Compound	Case	Method	Remark	Result
splitting of surface-bound HI into hydrogen and iodine adatoms on the (111) face of iridium already carrying 2.9 PF<sub>3</sub> per square nanometer	1.03 nm² cell	harmonic transition-state theory on RPBE//rev-vdW-DF2	any barrier to entering the layer is left out; the saddle is mainly another motion than the bond's breaking	decadic logarithm of the reactive sticking coefficient at 300 °C in the absence of blocking by the layer -3.3
a-Ga-Zn-O (cation ratio Ga:Zn = 2:1)	O atom (bonded to 3 Ga; 2.93 Å from the defect) at an O vacancy (charge +2; the missing O was bonded to 3 Ga; nearest metals Ga at 1.9 Å, Ga at 1.9 Å, Ga at 2.1 Å, Ga at 3.2 Å and Zn at 3.5 Å)	DFT (r2SCAN)	such values missed their lab check; a learned potential made the glass; includes a lasting rearrangement of the glass	¹⁷O QCC (C_Q) 5.99 MHz; asymmetry parameter of the nuclear quadrupole interaction 0.11